DFT results

Crystal; Symmetry; Case; Functional; Remark; Result
Si; Fd-3m; Nb on Si's site at the 30° Shockley partial, Burgers vector 1/6⟨112⟩, line along ⟨110⟩, glide plane (111), core structure: glide set, with its core atoms paired along the line, one defect per 15.4 Å of line; r2SCAN meta-GGA; this method missed its lab check; "defect–dislocation binding energy at EF = EV + 0.14 eV, positive for attraction 1.37 eV; defect–dislocation binding energy at EF = EV + 0.73 eV, positive for attraction 0.94 eV"
SiC; P6_3mc; substitutional Ga on the Si site at a pure-edge threading dislocation (b = a), 4H polytype, Burgers vector 1/3⟨11-20⟩, line along [0001], glide plane (1-100), lowest core structure found, one defect per 10.1 Å of line; HSE06 on r2SCAN geometries; "the same calculation in r2SCAN missed its lab check in Si; may not be converged with the cell's size; a better reconstructed core would probably bind less"; "defect–dislocation binding energy for q = -1, positive for attraction 1.52 eV; defect–dislocation binding energy for q = 0, positive for attraction 2.71 eV"
Ge; Fd-3m; interstitial C at the 30° Shockley partial, Burgers vector 1/6⟨112⟩, line along ⟨110⟩, glide plane (111), core structure: glide set, with its core atoms paired along the line, one defect per 16.1 Å of line; r2SCAN meta-GGA; this method missed its lab check in Si; "defect–dislocation binding energy at EF = EV + 0.09 eV, positive for attraction 1.57 eV; defect–dislocation binding energy at EF = EV + 0.23 eV, positive for attraction 1.79 eV"
GaP; F-43m; Li interstitial at the P-core Lomer dislocation, Burgers vector 1/2⟨110⟩, line along ⟨110⟩, glide plane (001), core structure: 5/7 ring, one defect per 15.4 Å of line; HSE06 on r2SCAN geometries; "the same calculation in r2SCAN missed its lab check in Si; may be much too strong, as the cell's other dislocations add to the shear; the core shifts or is rebuilt, so it depends on the defects' spacing; includes the potential of a charged line, which depends on the cell; the crystal between the cell's cores is strongly sheared"; "defect–dislocation binding energy at EF = EV + 0.37 eV, positive for attraction -0.08 eV; defect–dislocation binding energy at EF = EV + 1.59 eV, positive for attraction 0.93 eV"